Simulation summary

When Ca3Mg2O2N2 [R-3m] is calculated with HSE06 (remark: without LO-TO splitting), the highest zone-center phonon is 557 cm-1.

When aluminum monotelluride [P63/mmc] (temperature: 300, bands: hse06, carriers: electrons, doping: 19) is calculated with phonons at Γ and the response to a field (r2SCAN+rVV10), the static permittivity, as AMSET was given it is 8.5 and the polar phonon's effective energy is 36 meV.

When a (001) slab of C2 N4 Si5 [Cmc21] is calculated with r2SCAN, the surface energy is 2.67 J/m2.

We ran PBEsol on B4 C2 Hf3 Mg1 [R-3m] and found that its resistivity at 300 K of a square wire 8 nm wide is 47.2 μΩ cm.

When NaAlC2N4 [Pbcn] (temperature: 300) is calculated with Boltzmann equation in PET-MAD, on a structure that the potential relaxed and DFT didn't, the mean lattice thermal conductivity at 300 K by the Boltzmann equation in a learned potential is 5.78 W/(m K), the lattice thermal conductivity in its best direction at 300 K by the Boltzmann equation in a learned potential is 6.58 W/(m K), the lattice thermal conductivity in its worst direction at 300 K by the Boltzmann equation in a learned potential is 5.18 W/(m K), the ratio of the best direction's lattice thermal conductivity to the worst's at 300 K by the Boltzmann equation in a learned potential is 1.27, the mean lattice thermal conductivity with one isotope of each element at 300 K by the Boltzmann equation in a learned potential is 5.78 W/(m K) and the mean width of the phonons, as a share of their frequency, at 300 K by the Boltzmann equation in a learned potential is 1.57 %.

When a (101) slab of Al1 La1 O5 Sr2 [P21/c] is calculated with r2SCAN, the surface energy is 1.00 J/m2.

When germanium telluride [P63mc] is calculated with r2SCAN+rVV10, the formation energy is 0.09 eV/atom. Experiment gives GeTe (R3m) a formation enthalpy of -7.8 kcal/mol (298 K).

When As6 Pd1 Ru1 [Pn-3] is calculated with r2SCAN, the magnetic moment is 0.00 μB/atom.